Relaxed structures from a DFT study of these cases:
- a 2-atom In cluster on monolayer 1T-PtSe2
- a single In adatom on monolayer 1T-PtSe2
- a 3-atom In cluster on monolayer 1T-PtSe2
- a 4-atom In cluster on monolayer 1T-PtSe2
- a 5-atom In cluster on monolayer 1T-PtSe2
- a 6-atom In cluster on monolayer 1T-PtSe2

They can include metastable forms and reference structures, such as a clean host or a free molecule. Learned potentials proposed many of the starting structures, and made any amorphous part.

A slab (In5Pt16Se32), relaxed in r2SCAN+rVV10:
53
Lattice="14.7368 0 0 7.3684 12.7624 0 0 0 21.2" pbc="T T F"
Se 7.356 2.138 1.994
Se 11.045 2.123 1.991
Se 3.694 2.16 1.992
Se 14.756 2.157 1.972
Se 5.542 5.33 1.977
Se 9.173 5.326 1.984
Se 12.93 5.319 1.971
Se 16.579 5.317 1.974
Se 7.351 8.498 1.996
Se 11.021 8.517 2.021
Se 14.77 8.501 1.991
Se 18.439 8.515 1.977
Se 9.202 11.668 2.021
Se 12.895 11.7 2.017
Se 16.582 11.683 1.994
Se 20.252 11.663 1.984
Pt 3.673 0.012 3.329
Pt 7.368 0 3.327
Pt 14.722 0.001 3.291
Pt 5.531 3.223 3.328
Pt 9.204 3.193 3.317
Pt 12.901 3.194 3.301
Pt 16.588 3.215 3.325
Pt 3.691 6.385 3.299
Pt 7.349 6.383 3.341
Pt 11.046 6.368 3.291
Pt 14.762 6.377 3.325
Pt 5.518 9.554 3.341
Pt 12.899 9.556 3.329
Pt 16.61 9.559 3.328
Pt 18.42 12.756 3.318
Pt 9.183 9.556 3.365
Se 12.899 1.068 4.621
Se 11.058 4.256 4.621
Se 14.735 4.253 4.647
Se 1.811 1.093 4.658
Se 5.507 1.113 4.69
Se 9.205 1.06 4.662
Se 3.688 4.274 4.658
Se 7.373 4.254 4.666
Se 5.51 7.436 4.67
Se 9.205 7.408 4.689
Se 12.905 7.404 4.657
Se 16.599 7.438 4.657
Se 7.333 10.649 4.689
Se 14.77 10.594 4.69
Se 18.423 10.639 4.666
Se 11.081 10.652 4.679
In 3.63 1.08 6.913
In 13.803 8.985 6.912
In 8.814 9.343 6.898
In 14.424 12.581 6.883
In 11.44 10.859 7.442

A slab (In5Pt16Se32, net moment 0.5 μB), relaxed in r2SCAN+rVV10:
53
Lattice="14.7368 0 0 7.3684 12.7624 0 0 0 21.2" pbc="T T F"
Se 16.583 11.709 1.895
Se 3.688 2.131 2.025
Se 7.391 2.113 1.972
Se 11.024 2.116 1.978
Se 14.733 2.133 2.018
Se 5.52 5.317 2.015
Se 9.208 5.31 2.005
Se 12.89 5.324 2
Se 16.59 5.3 2.019
Se 7.364 8.528 1.994
Se 11.05 8.509 2.001
Se 14.741 8.517 1.992
Se 18.417 8.52 1.996
Se 9.2 11.707 2.014
Se 12.9 11.686 1.976
Se 20.27 11.698 1.979
Pt 0.003 0.002 3.342
Pt 5.538 3.196 3.334
Pt 9.213 3.177 3.332
Pt 12.873 3.197 3.317
Pt 3.696 6.385 3.338
Pt 7.367 6.396 3.322
Pt 11.046 6.384 3.328
Pt 14.728 6.376 3.327
Pt 9.206 9.572 3.326
Pt 12.896 9.572 3.322
Pt 16.58 9.607 3.293
Pt 20.26 9.584 3.324
Pt 14.764 12.738 3.27
Pt 18.404 12.747 3.277
Pt 11.044 12.75 3.335
Pt 1.849 3.19 3.357
Se 5.555 1.043 4.633
Se 9.204 1.036 4.632
Se 14.747 10.646 4.627
Se 18.411 10.652 4.628
Se 1.831 1.079 4.731
Se 12.893 1.072 4.656
Se 3.678 4.244 4.725
Se 14.748 4.243 4.707
Se 7.385 4.256 4.667
Se 11.046 4.255 4.655
Se 12.891 7.448 4.651
Se 16.576 7.416 4.674
Se 5.532 7.46 4.656
Se 9.206 7.451 4.653
Se 7.366 10.636 4.658
Se 11.051 10.627 4.652
In 14.942 2.274 6.882
In 16.383 5.42 6.919
In 6.615 2.377 6.968
In 3.626 2.822 7.177
In 16.365 3.651 9.259

A slab (In5Pt16Se32, net moment 0.5 μB), relaxed in r2SCAN+rVV10:
53
Lattice="14.7368 0 0 7.3684 12.7624 0 0 0 21.2" pbc="T T F"
Se 3.647 2.123 1.94
Se 14.705 2.145 1.941
Se 9.195 11.728 1.941
Se 7.348 2.122 1.971
Se 11.108 2.107 2.001
Se 5.535 5.33 2.021
Se 9.208 5.318 2.012
Se 12.939 5.283 2
Se 16.574 5.318 2.006
Se 7.364 8.49 2.021
Se 11.049 8.527 1.968
Se 14.744 8.498 2.015
Se 18.427 8.506 2.035
Se 12.889 11.704 1.955
Se 16.593 11.7 2.017
Se 20.263 11.701 2.005
Pt 3.673 0.005 3.279
Pt 14.737 0.021 3.291
Pt 5.505 3.17 3.294
Pt 9.212 3.185 3.305
Pt 12.928 3.172 3.347
Pt 16.559 3.18 3.291
Pt 11.057 6.385 3.304
Pt 9.219 9.597 3.292
Pt 12.89 9.589 3.303
Pt 16.578 9.573 3.347
Pt 14.72 12.759 3.305
Pt 18.443 12.758 3.35
Pt 7.383 6.371 3.361
Pt 14.751 6.367 3.351
Pt 18.419 6.381 3.352
Pt 5.527 9.572 3.352
Se 1.839 1.065 4.61
Se 5.504 1.054 4.619
Se 9.197 1.07 4.647
Se 12.88 7.456 4.646
Se 14.721 10.644 4.646
Se 11.048 10.657 4.618
Se 12.923 1.054 4.672
Se 3.7 4.241 4.663
Se 7.288 4.241 4.707
Se 11.08 4.242 4.696
Se 14.759 4.237 4.673
Se 5.557 7.427 4.734
Se 16.58 7.446 4.678
Se 9.184 7.514 4.708
Se 7.39 10.625 4.663
Se 18.422 10.635 4.677
In 9.219 3.336 6.827
In 10.958 6.293 6.833
In 5.878 5.287 6.911
In 7.589 8.249 6.915
In 8.321 5.85 8.647

A slab (In5Pt16Se32), relaxed in PBEsol:
53
Lattice="14.8016 0 0 7.4008 12.8186 0 0 0 21.2933" pbc="T T F"
Se 11.091 2.131 2.041
Se 3.707 2.166 2.03
Se 7.391 2.153 2.03
Se 14.818 2.167 2.017
Se 12.986 5.34 2.016
Se 16.654 5.342 2.013
Se 5.566 5.36 2.02
Se 9.211 5.353 2.032
Se 14.83 8.537 2.03
Se 18.526 8.55 2.02
Se 16.661 11.734 2.03
Se 20.342 11.71 2.032
Se 7.387 8.538 2.051
Se 11.066 8.558 2.078
Se 9.244 11.714 2.079
Se 12.95 11.75 2.052
Pt 3.693 0.015 3.346
Pt 7.401 0 3.328
Pt 14.786 0.001 3.309
Pt 5.553 3.239 3.333
Pt 9.242 3.209 3.334
Pt 12.957 3.208 3.319
Pt 16.66 3.23 3.336
Pt 3.706 6.413 3.315
Pt 11.094 6.395 3.308
Pt 14.828 6.403 3.336
Pt 12.961 9.6 3.346
Pt 16.683 9.6 3.333
Pt 18.501 12.809 3.334
Pt 7.38 6.413 3.362
Pt 5.543 9.594 3.362
Pt 9.221 9.596 3.4
Se 1.821 1.103 4.641
Se 9.237 1.06 4.647
Se 12.956 1.071 4.606
Se 3.704 4.287 4.641
Se 7.4 4.273 4.647
Se 11.105 4.275 4.606
Se 14.801 4.272 4.629
Se 12.966 7.434 4.641
Se 16.666 7.474 4.641
Se 18.501 10.681 4.647
Se 5.538 1.122 4.655
Se 9.246 7.433 4.684
Se 5.529 7.465 4.661
Se 14.842 10.645 4.655
Se 7.36 10.7 4.684
Se 11.147 10.709 4.675
In 8.963 9.447 6.821
In 14.503 12.646 6.819
In 3.68 1.069 6.858
In 13.867 9.062 6.858
In 11.557 10.945 7.447

A slab (In5Pt16Se32), relaxed in rev-vdW-DF2:
53
Lattice="14.8747 0 0 7.4374 12.8819 0 0 0 21.3984" pbc="T T F"
Se 11.148 2.142 2.024
Se 3.729 2.172 2.018
Se 7.427 2.151 2.028
Se 14.89 2.177 1.999
Se 5.594 5.382 1.999
Se 9.258 5.377 2.01
Se 13.049 5.365 1.998
Se 16.737 5.369 1.992
Se 7.425 8.581 2.027
Se 14.902 8.584 2.018
Se 18.614 8.594 1.999
Se 16.732 11.797 2.028
Se 20.442 11.77 2.01
Se 11.126 8.6 2.059
Se 9.292 11.777 2.059
Se 13.019 11.811 2.056
Pt 14.859 0.001 3.322
Pt 9.289 3.226 3.35
Pt 13.021 3.223 3.336
Pt 16.742 3.245 3.347
Pt 3.725 6.445 3.324
Pt 11.149 6.427 3.322
Pt 14.9 6.435 3.347
Pt 18.594 12.873 3.349
Pt 3.709 0.013 3.369
Pt 7.436 -0.001 3.374
Pt 5.581 3.251 3.354
Pt 7.418 6.444 3.368
Pt 5.571 9.643 3.369
Pt 9.269 9.645 3.407
Pt 13.021 9.647 3.369
Pt 16.762 9.649 3.353
Se 1.828 1.109 4.686
Se 5.554 1.131 4.726
Se 9.298 1.074 4.703
Se 13.021 1.074 4.654
Se 3.721 4.312 4.683
Se 7.437 4.297 4.695
Se 11.16 4.299 4.654
Se 14.877 4.295 4.673
Se 5.559 7.503 4.7
Se 9.289 7.472 4.72
Se 13.03 7.47 4.686
Se 16.751 7.507 4.683
Se 7.397 10.749 4.721
Se 14.913 10.685 4.726
Se 18.596 10.733 4.695
Se 11.191 10.755 4.729
In 14.701 12.78 6.932
In 3.667 1.16 7.003
In 13.995 9.035 7.003
In 8.955 9.464 6.962
In 11.633 11.009 7.539

A slab (In5Pt16Se32, net moment 0.4 μB), relaxed in PBEsol:
53
Lattice="14.8016 0 0 7.4008 12.8186 0 0 0 21.2933" pbc="T T F"
Se 7.423 2.118 2.016
Se 11.077 2.116 2.04
Se 5.543 5.341 2.046
Se 9.249 5.33 2.042
Se 12.947 5.345 2.035
Se 11.097 8.546 2.036
Se 7.396 8.57 2.031
Se 14.82 8.558 2.045
Se 12.956 11.742 2.023
Se 16.668 11.756 1.971
Se 20.348 11.762 2.044
Se 3.707 2.135 2.053
Se 14.792 2.136 2.057
Se 16.665 5.327 2.05
Se 18.491 8.562 2.05
Se 9.238 11.761 2.054
Pt 5.56 3.211 3.339
Pt 9.251 3.191 3.346
Pt 12.934 3.213 3.334
Pt 3.713 6.409 3.35
Pt 7.398 6.424 3.326
Pt 11.095 6.411 3.334
Pt 14.796 6.399 3.335
Pt 9.247 9.616 3.335
Pt 12.953 9.613 3.329
Pt 16.655 9.646 3.338
Pt 20.35 9.627 3.339
Pt 11.091 12.808 3.348
Pt 14.826 12.794 3.293
Pt 18.484 12.808 3.332
Pt 0.006 0.003 3.364
Pt 1.856 3.201 3.357
Se 5.569 1.056 4.614
Se 9.223 1.054 4.641
Se 7.415 4.274 4.64
Se 11.093 4.276 4.633
Se 5.559 7.492 4.631
Se 9.246 7.482 4.625
Se 12.95 7.478 4.624
Se 7.4 10.681 4.643
Se 11.101 10.673 4.629
Se 14.801 10.693 4.62
Se 18.5 10.693 4.637
Se 1.846 1.092 4.711
Se 12.966 1.089 4.658
Se 3.69 4.257 4.693
Se 14.82 4.259 4.681
Se 16.648 7.433 4.66
In 15.012 2.287 6.852
In 6.63 2.419 6.916
In 16.474 5.413 6.895
In 3.633 2.78 7.121
In 16.459 3.627 9.218

A slab (In5Pt16Se32, net moment 0.4 μB), relaxed in rev-vdW-DF2:
53
Lattice="14.8747 0 0 7.4374 12.8819 0 0 0 21.3984" pbc="T T F"
Se 16.746 11.811 1.927
Se 3.724 2.145 2.049
Se 7.458 2.13 2
Se 11.131 2.135 2.014
Se 14.867 2.151 2.049
Se 5.575 5.368 2.038
Se 9.299 5.363 2.031
Se 13.011 5.372 2.032
Se 16.742 5.359 2.047
Se 7.436 8.605 2.023
Se 11.152 8.586 2.03
Se 14.883 8.597 2.024
Se 18.586 8.604 2.023
Se 9.29 11.815 2.043
Se 13.017 11.8 2.008
Se 20.454 11.811 2.012
Pt 16.736 9.697 3.332
Pt 14.902 12.854 3.299
Pt 18.575 12.863 3.317
Pt 0.005 0.001 3.373
Pt 1.864 3.221 3.385
Pt 5.588 3.225 3.361
Pt 9.297 3.209 3.36
Pt 12.995 3.227 3.355
Pt 3.731 6.446 3.366
Pt 11.151 6.443 3.362
Pt 14.866 6.438 3.361
Pt 7.437 6.457 3.353
Pt 9.292 9.662 3.359
Pt 13.016 9.662 3.35
Pt 20.45 9.673 3.351
Pt 11.144 12.868 3.371
Se 5.601 1.056 4.664
Se 9.281 1.051 4.67
Se 13.014 1.078 4.687
Se 7.453 4.295 4.689
Se 11.148 4.294 4.688
Se 14.891 4.281 4.743
Se 5.583 7.53 4.684
Se 9.293 7.521 4.684
Se 13.014 7.519 4.686
Se 16.734 7.49 4.701
Se 7.433 10.735 4.689
Se 11.155 10.725 4.686
Se 14.882 10.747 4.661
Se 18.585 10.747 4.667
Se 1.852 1.098 4.761
Se 3.712 4.283 4.754
In 14.984 2.248 6.972
In 6.76 2.396 7.046
In 16.572 5.456 7.014
In 3.655 2.66 7.182
In 16.553 3.586 9.361

A slab (In6Pt16Se32, net moment 2 μB), relaxed in r2SCAN+rVV10:
54
Lattice="14.7368 0 0 7.3684 12.7624 0 0 0 21.2" pbc="T T F"
Se 5.503 5.332 1.936
Se 14.833 8.442 1.936
Se 3.691 2.143 1.979
Se 7.374 2.141 1.99
Se 11.054 2.13 2.012
Se 14.741 2.126 2.012
Se 9.2 5.31 1.994
Se 12.909 5.313 2.006
Se 16.567 5.332 1.979
Se 7.313 8.474 1.957
Se 11.05 8.545 2.018
Se 18.44 8.496 1.967
Se 9.221 11.707 2.041
Se 12.854 11.698 2.021
Se 16.587 11.687 1.994
Se 20.268 11.697 2.014
Pt 7.376 0.007 3.306
Pt 14.718 0.01 3.345
Pt 1.858 3.211 3.318
Pt 5.532 3.216 3.303
Pt 9.211 3.192 3.338
Pt 12.897 3.193 3.338
Pt 7.34 6.363 3.302
Pt 11.05 6.375 3.311
Pt 14.759 6.37 3.333
Pt 18.418 6.379 3.298
Pt 16.609 9.55 3.312
Pt 20.245 9.546 3.323
Pt 9.194 9.581 3.33
Pt 12.931 9.554 3.296
Pt 18.419 12.759 3.333
Pt 3.671 0.021 3.359
Se 3.695 4.267 4.635
Se 5.515 7.423 4.636
Se 9.198 7.439 4.626
Se 12.884 7.439 4.635
Se 14.735 10.648 4.624
Se 1.82 1.072 4.674
Se 5.549 1.075 4.651
Se 9.207 1.059 4.653
Se 12.873 1.075 4.673
Se 7.36 4.258 4.655
Se 11.054 4.258 4.662
Se 14.747 4.252 4.668
Se 16.599 7.439 4.652
Se 7.345 10.641 4.653
Se 18.421 10.629 4.659
Se 11.058 10.66 4.871
In 2.974 0.031 7.014
In 11.736 8.551 7.027
In 8.845 10.259 6.991
In 13.242 11.112 7.025
In 5.759 1.344 7.475
In 9.059 7.207 7.455

A slab (In6Pt16Se32), relaxed in r2SCAN+rVV10:
54
Lattice="14.7368 0 0 7.3684 12.7624 0 0 0 21.2" pbc="T T F"
Se 3.754 2.08 1.903
Se 7.347 2.115 1.974
Se 11.075 2.14 2.027
Se 14.746 2.131 2.032
Se 5.499 5.309 1.979
Se 9.205 5.297 1.972
Se 12.903 5.309 2.012
Se 16.6 5.273 2.001
Se 7.355 8.52 1.988
Se 11.058 8.507 1.982
Se 14.752 8.508 1.992
Se 18.422 8.509 2.01
Se 9.202 11.712 1.999
Se 16.58 11.709 2.011
Se 20.27 11.693 2.01
Se 12.884 11.777 1.97
Pt 0.005 -0.001 3.344
Pt 3.667 0.025 3.318
Pt 7.356 0.008 3.333
Pt 11.068 0 3.34
Pt 1.895 3.145 3.297
Pt 5.506 3.179 3.294
Pt 9.199 3.186 3.325
Pt 3.68 6.373 3.332
Pt 7.35 6.385 3.295
Pt 11.054 6.375 3.3
Pt 14.737 6.409 3.328
Pt 5.527 9.574 3.337
Pt 9.207 9.58 3.317
Pt 12.913 9.571 3.298
Pt 16.584 9.579 3.332
Pt 12.906 3.19 3.366
Se 3.689 4.229 4.637
Se 7.334 4.261 4.648
Se 9.219 7.429 4.629
Se 16.58 7.448 4.649
Se 14.725 10.636 4.641
Se 1.852 1.063 4.66
Se 5.514 1.077 4.651
Se 9.202 1.064 4.669
Se 12.904 1.058 4.68
Se 11.034 4.29 4.677
Se 14.705 4.311 4.718
Se 5.526 7.446 4.658
Se 12.847 7.42 4.708
Se 7.378 10.63 4.665
Se 11.065 10.606 4.653
Se 18.428 10.637 4.665
In 7.93 2.482 6.931
In 13.105 5.49 6.864
In 11.065 8.403 6.994
In 8.329 6.875 7.269
In 10.19 4.504 7.351
In 11.616 6.467 9.188

A slab (In6Pt16Se32), relaxed in r2SCAN+rVV10:
54
Lattice="14.7368 0 0 7.3684 12.7624 0 0 0 21.2" pbc="T T F"
Se 14.787 8.49 1.928
Se 3.701 2.126 1.987
Se 7.379 2.121 2.011
Se 11.062 2.136 2.011
Se 14.739 2.143 1.98
Se 5.529 5.321 2.012
Se 9.21 5.325 2.018
Se 12.899 5.352 2.02
Se 16.554 5.405 1.973
Se 7.383 8.494 2.003
Se 11.054 8.51 2.027
Se 18.402 8.486 1.979
Se 9.217 11.693 1.988
Se 12.922 11.657 2.003
Se 16.55 11.677 1.98
Se 20.242 11.699 1.962
Pt 3.681 0.022 3.319
Pt 14.735 0.003 3.28
Pt 1.87 3.19 3.293
Pt 5.535 3.191 3.329
Pt 9.219 3.202 3.339
Pt 12.901 3.214 3.326
Pt 7.371 6.38 3.345
Pt 14.726 6.425 3.34
Pt 18.416 6.386 3.333
Pt 12.93 9.527 3.313
Pt 5.523 9.557 3.299
Pt 9.209 9.57 3.344
Pt 16.566 9.555 3.306
Pt 14.732 12.746 3.337
Pt 18.403 12.75 3.31
Pt 11.051 6.39 3.351
Se 12.905 1.044 4.62
Se 5.522 1.061 4.647
Se 3.678 4.25 4.635
Se 14.745 10.609 4.649
Se 7.343 10.672 4.648
Se 1.794 1.031 4.691
Se 9.205 1.052 4.664
Se 14.77 4.22 4.669
Se 7.373 4.256 4.666
Se 11.06 4.258 4.671
Se 5.527 7.447 4.661
Se 12.896 7.448 4.676
Se 9.209 7.452 4.679
Se 16.577 7.456 4.659
Se 18.414 10.615 4.652
Se 11.01 10.681 4.697
In 9.207 11.718 6.851
In 15.134 2.262 7.024
In 17.236 12.031 6.959
In 12.578 0.687 7.345
In 6.26 10.626 7.3
In 0.47 0.183 9.134

A slab (In6Pt16Se32), relaxed in r2SCAN+rVV10:
54
Lattice="14.7368 0 0 7.3684 12.7624 0 0 0 21.2" pbc="T T F"
Se 12.836 11.674 1.942
Se 3.725 2.092 1.988
Se 7.378 2.11 2.026
Se 11.043 2.116 1.995
Se 14.751 2.11 1.951
Se 5.524 5.306 2.008
Se 9.196 5.31 1.997
Se 12.897 5.33 1.954
Se 16.58 5.325 1.988
Se 7.361 8.509 2.019
Se 18.412 8.512 2.024
Se 11.047 8.583 1.966
Se 14.735 8.558 1.996
Se 9.271 11.657 1.97
Se 16.563 11.706 2.048
Se 20.244 11.691 2.015
Pt 1.866 3.173 3.284
Pt 5.535 3.176 3.336
Pt 9.217 3.206 3.343
Pt 12.904 3.192 3.268
Pt 3.687 6.37 3.333
Pt 7.362 6.375 3.332
Pt 11.033 6.384 3.292
Pt 14.732 6.406 3.297
Pt 9.21 9.57 3.341
Pt 12.889 9.604 3.324
Pt 20.259 9.568 3.348
Pt 7.374 12.744 3.295
Pt 11.066 12.746 3.33
Pt 14.692 12.744 3.327
Pt 11.062 -0.001 3.356
Pt 16.572 9.584 3.359
Se 1.818 1.062 4.641
Se 3.678 4.236 4.646
Se 14.731 4.251 4.581
Se 9.213 7.435 4.65
Se 12.872 7.448 4.642
Se 5.518 1.052 4.662
Se 9.263 1.105 4.72
Se 12.905 1.132 4.683
Se 11.114 4.224 4.669
Se 7.37 4.253 4.666
Se 5.525 7.433 4.666
Se 16.568 7.445 4.666
Se 7.371 10.644 4.655
Se 11.051 10.635 4.67
Se 14.712 10.634 4.68
Se 18.425 10.638 4.684
In 11.066 2.195 6.825
In 14.624 7.678 6.992
In 14.41 1.56 7.266
In 15.001 4.492 7.332
In 12.081 5.231 7.267
In 12.517 2.927 9.244

A slab (In6Pt16Se32, net moment 1 μB), relaxed in r2SCAN+rVV10:
54
Lattice="14.7368 0 0 7.3684 12.7624 0 0 0 21.2" pbc="T T F"
Se 5.508 5.331 1.938
Se 14.85 8.441 1.923
Se 3.689 2.14 1.987
Se 7.375 2.137 1.994
Se 11.054 2.128 2.013
Se 14.74 2.123 2.017
Se 9.206 5.306 1.997
Se 12.906 5.315 1.997
Se 16.591 5.313 1.972
Se 7.358 8.5 1.991
Se 11.027 8.536 2.014
Se 18.435 8.499 1.972
Se 9.205 11.703 2.043
Se 12.855 11.705 2.011
Se 16.588 11.691 1.994
Se 20.27 11.697 2.018
Pt 7.377 0.002 3.309
Pt 1.854 3.214 3.323
Pt 5.533 3.217 3.305
Pt 9.211 3.189 3.337
Pt 12.897 3.196 3.337
Pt 3.69 6.378 3.299
Pt 7.35 6.362 3.308
Pt 11.054 6.371 3.313
Pt 14.768 6.368 3.315
Pt 12.912 9.562 3.271
Pt 16.606 9.551 3.311
Pt 20.249 9.551 3.328
Pt 18.418 12.759 3.335
Pt 3.67 0.024 3.354
Pt 14.72 0.01 3.359
Pt 9.182 9.572 3.355
Se 5.546 1.074 4.647
Se 3.696 4.269 4.64
Se 5.52 7.426 4.641
Se 16.601 7.433 4.643
Se 12.887 7.46 4.615
Se 14.72 10.636 4.613
Se 1.824 1.082 4.674
Se 9.209 1.059 4.659
Se 12.871 1.078 4.676
Se 7.361 4.256 4.654
Se 11.055 4.255 4.662
Se 14.745 4.26 4.662
Se 9.209 7.423 4.651
Se 7.343 10.644 4.677
Se 18.417 10.627 4.66
Se 11.001 10.663 4.817
In 11.711 8.57 7.035
In 13.178 11.113 7.037
In 2.895 0.012 7.076
In 8.812 10.255 7.077
In 5.65 1.327 7.499
In 9.059 7.212 7.505

A slab (In6Pt16Se32), relaxed in r2SCAN+rVV10:
54
Lattice="14.7368 0 0 7.3684 12.7624 0 0 0 21.2" pbc="T T F"
Se 5.511 5.289 1.943
Se 16.596 5.287 1.944
Se 18.421 8.496 1.947
Se 3.683 2.124 1.98
Se 7.337 2.111 1.981
Se 11.055 2.142 2.022
Se 14.766 2.113 1.985
Se 9.214 5.307 2.013
Se 12.894 5.306 2.013
Se 7.387 8.531 1.98
Se 14.716 8.537 1.978
Se 11.053 8.557 2.017
Se 9.208 11.694 2.015
Se 12.894 11.694 2.015
Se 16.538 11.704 1.988
Se 20.303 11.704 1.99
Pt 0.02 0.008 3.347
Pt 3.683 0.031 3.338
Pt 7.347 0.008 3.345
Pt 1.857 3.182 3.32
Pt 5.511 3.182 3.317
Pt 9.189 3.178 3.338
Pt 12.918 3.178 3.343
Pt 3.685 6.369 3.281
Pt 7.344 6.38 3.286
Pt 11.054 6.399 3.335
Pt 14.764 6.382 3.282
Pt 5.522 9.565 3.296
Pt 16.583 9.566 3.297
Pt 18.421 12.757 3.301
Pt 9.208 9.579 3.357
Pt 12.897 9.578 3.359
Se 3.685 4.265 4.637
Se 5.516 7.437 4.609
Se 16.59 7.437 4.608
Se 18.421 10.632 4.613
Se 9.195 1.043 4.677
Se 12.907 1.041 4.68
Se 1.845 1.079 4.682
Se 5.523 1.08 4.681
Se 11.05 4.248 4.67
Se 7.327 4.257 4.652
Se 14.78 4.262 4.656
Se 9.179 7.431 4.701
Se 12.93 7.43 4.702
Se 7.34 10.635 4.685
Se 14.765 10.635 4.685
Se 11.051 10.684 4.735
In 9.25 9.62 6.845
In 12.865 9.581 6.837
In 8.35 2.748 6.909
In 13.692 2.781 6.906
In 11.03 6.982 7.006
In 11.014 4.096 7.468

A slab (In6Pt16Se32), relaxed in r2SCAN+rVV10:
54
Lattice="14.7368 0 0 7.3684 12.7624 0 0 0 21.2" pbc="T T F"
Se 14.734 8.551 1.935
Se 20.236 11.685 1.949
Se 3.7 2.135 2.007
Se 7.375 2.126 2.02
Se 14.742 2.147 1.98
Se 11.061 2.151 1.999
Se 5.525 5.317 2.025
Se 9.211 5.318 2.014
Se 12.902 5.344 2.013
Se 16.563 5.362 2.007
Se 7.376 8.493 1.994
Se 11.046 8.501 2.005
Se 18.393 8.483 1.991
Se 9.238 11.696 1.977
Se 12.914 11.671 1.991
Se 16.552 11.672 1.976
Pt 3.701 0.006 3.323
Pt 1.861 3.189 3.321
Pt 5.535 3.191 3.349
Pt 9.22 3.202 3.346
Pt 12.896 3.208 3.327
Pt 7.374 6.381 3.342
Pt 11.053 6.385 3.343
Pt 14.732 6.432 3.32
Pt 18.415 6.381 3.349
Pt 5.524 9.553 3.301
Pt 9.211 9.567 3.328
Pt 12.905 9.555 3.319
Pt 16.554 9.555 3.31
Pt 14.732 12.749 3.332
Pt 18.412 12.758 3.293
Pt 22.097 12.76 3.264
Se 12.911 1.049 4.617
Se 18.414 10.624 4.645
Se 7.363 10.673 4.623
Se 1.798 1.027 4.686
Se 9.225 1.042 4.656
Se 5.529 1.056 4.662
Se 14.757 4.208 4.689
Se 3.683 4.25 4.667
Se 7.377 4.259 4.675
Se 11.063 4.259 4.67
Se 5.533 7.45 4.668
Se 9.211 7.452 4.669
Se 12.896 7.456 4.663
Se 16.569 7.458 4.662
Se 11.035 10.649 4.667
Se 14.741 10.625 4.66
In 15.021 2.235 6.929
In 8.976 11.767 6.996
In 17.138 11.913 7.001
In 6.117 10.379 7.24
In 12.531 0.466 7.329
In 14.923 0.409 9.231

A slab (In6Pt16Se32), relaxed in r2SCAN+rVV10:
54
Lattice="14.7368 0 0 7.3684 12.7624 0 0 0 21.2" pbc="T T F"
Se 3.72 2.104 1.927
Se 7.337 2.116 1.978
Se 11.074 2.127 2.009
Se 14.757 2.124 2.015
Se 5.495 5.308 1.992
Se 9.182 5.295 1.958
Se 12.911 5.311 1.986
Se 16.609 5.282 2.003
Se 7.359 8.522 1.991
Se 11.066 8.53 1.975
Se 14.75 8.517 2.007
Se 18.421 8.507 2.023
Se 9.203 11.703 2
Se 12.885 11.728 1.986
Se 16.581 11.705 2.02
Se 20.266 11.697 2.012
Pt 0.005 0 3.339
Pt 3.676 0.018 3.313
Pt 7.354 0.002 3.334
Pt 11.068 0.001 3.344
Pt 1.883 3.161 3.316
Pt 5.5 3.178 3.306
Pt 9.199 3.184 3.307
Pt 12.909 3.185 3.338
Pt 3.682 6.375 3.347
Pt 7.352 6.39 3.304
Pt 11.046 6.373 3.268
Pt 14.743 6.399 3.322
Pt 5.53 9.576 3.339
Pt 9.208 9.576 3.322
Pt 12.908 9.581 3.322
Pt 16.584 9.579 3.346
Se 7.346 4.254 4.646
Se 11.044 4.282 4.634
Se 9.239 7.426 4.622
Se 1.856 1.06 4.657
Se 5.516 1.072 4.657
Se 9.2 1.078 4.662
Se 12.906 1.065 4.671
Se 3.69 4.237 4.657
Se 14.71 4.297 4.693
Se 5.533 7.45 4.669
Se 12.839 7.428 4.687
Se 16.574 7.445 4.664
Se 7.378 10.633 4.665
Se 11.055 10.613 4.663
Se 14.732 10.639 4.662
Se 18.431 10.639 4.673
In 13.132 5.516 6.931
In 7.882 2.514 6.996
In 11.015 8.326 7.019
In 10.254 4.404 7.345
In 8.318 6.685 7.259
In 11.556 6.371 9.261

A slab (In6Pt16Se32, net moment 0.9 μB), relaxed in PBEsol:
54
Lattice="14.8016 0 0 7.4008 12.8186 0 0 0 21.2933" pbc="T T F"
Se 3.701 2.155 2.037
Se 7.405 2.151 2.037
Se 9.241 5.331 2.036
Se 12.971 5.34 2.042
Se 16.662 5.344 2.027
Se 5.527 5.355 1.987
Se 7.386 8.535 2.037
Se 14.897 8.492 2
Se 18.502 8.536 2.028
Se 11.076 8.569 2.043
Se 16.663 11.734 2.043
Se 12.919 11.76 2.043
Se 11.103 2.135 2.051
Se 14.81 2.139 2.061
Se 20.354 11.742 2.06
Se 9.251 11.75 2.076
Pt 7.411 0.004 3.324
Pt 5.556 3.232 3.324
Pt 9.252 3.204 3.346
Pt 12.954 3.21 3.348
Pt 16.661 3.229 3.347
Pt 3.704 6.407 3.328
Pt 7.38 6.391 3.324
Pt 11.102 6.399 3.323
Pt 14.83 6.397 3.348
Pt 12.966 9.605 3.277
Pt 16.677 9.596 3.349
Pt 20.336 9.594 3.347
Pt 18.499 12.814 3.349
Pt 3.692 0.025 3.361
Pt 14.788 0.008 3.368
Pt 9.225 9.609 3.361
Se 5.569 1.077 4.637
Se 9.251 1.068 4.638
Se 3.714 4.284 4.633
Se 7.397 4.275 4.638
Se 11.101 4.274 4.638
Se 5.547 7.46 4.633
Se 9.253 7.458 4.637
Se 12.935 7.498 4.598
Se 16.675 7.464 4.648
Se 14.775 10.686 4.599
Se 1.84 1.074 4.651
Se 12.929 1.081 4.652
Se 14.805 4.275 4.651
Se 7.391 10.688 4.651
Se 11.078 10.696 4.745
Se 18.501 10.678 4.652
In 11.738 8.63 6.993
In 8.868 10.3 7.027
In 13.202 11.17 6.995
In 10.318 12.813 7.028
In 5.643 1.316 7.48
In 9.094 7.28 7.48
